Simulation summary

ZrSn4S4Se6 (No. 156), point defect P_Se (site 4 of 6), 1 in 18 by PET-OMat-S+D3(BJ) (machine-learned potential) -> substitution energy E_sub 1.67 eV
Ba3Ag8 (No. 71), point defect Li_Ag (site 1 of 4), 1 in 24 by r²SCAN -> density of states within about 0.4 eV of the Fermi energy 0.374 states/eV per atom
AgCu2SbSe4 (No. 121), neutral point defect Ag_Se, 32-atom cell by HSE -> density of states within about 0.4 eV of the Fermi energy 0.188 states/eV per atom
SrCaAs2P4 (No. 1) by r²SCAN -> shear sound speed (polycrystalline) 2.808 km s⁻¹, θD from the mean sound velocity 328.1 K
(100) YAgS2 surface (No. 12), 13.0 Å film by r²SCAN+D3(BJ)-ATM+SOC -> computed smallest valence-to-conduction band gap at the same k-point 2.444 eV
WO3 (P212121), Ta substituting for W, 1 in 8 by PET-OMAD-S (machine-learned potential) -> substitution energy E_sub -1.04 eV
Sn3PtS8 (No. 10) by MS-PBEl (remark: doubtful: it includes the strain energy of another functional's geometry) -> E_f -0.35 eV/atom
Fe9Al8In4 (P1) by HSE -> density of states within about 0.4 eV of the Fermi energy 0.224 states/eV per atom, spin polarization near EF -16.78 %, largest local spin magnetic moment μ_spin 2.782 μB
(11-20) InGa2AlP4 surface (No. 156), 7.8 Å film by HSE -> electron affinity χ 3.57 eV
Pd2Au2Cu (C2/m), (110) surface, 3.5 Å film by EAM (force field) -> specific surface energy 1.67 J m-2
Pb5SnTe6 (C2/m), (010) surface, 20.4 Å film by r²SCAN -> mean nearest-neighbour (NN) spacing 3.135 Å, film thickness measured between the outermost atomic centers 18.48 Å, shortest nearest-neighbor distance 3.011 Å
La8SiSb5 (No. 82) by MGGAC -> density of states within about 0.4 eV of the Fermi energy 0.882 states/eV per atom
NdNi2B2C (No. 139) by GGA-PBEsol -> length of lattice vector a 3.588 Å, c-axis lattice parameter 10.11 Å [measured: a = 3.678 Å (298 K)]
Hf2PtSe3Te3 (No. 8) by vdW-DF2 (remark: doubtful: it includes the strain energy of another functional's geometry) -> E_f -0.71 eV/atom
La2Pd2In (P4/mbm), (100) surface, 11.7 Å film by MVS -> density of states within about 0.2 eV of the Fermi energy 0.670 states/eV per atom
RuRhTe4 (No. 14) by MACE-MPA-0 (machine-learned potential) -> modulus of rigidity (Hill average) 62.18 GPa, Young's modulus E in the Hill approximation 153.6 GPa, Voigt-Reuss-Hill Poisson ratio ν_VRH 0.235, aggregate compressional wave velocity VP 4.539 km s⁻¹, shear sound speed (polycrystalline) 2.670 km s⁻¹, θD from the mean sound velocity 311.3 K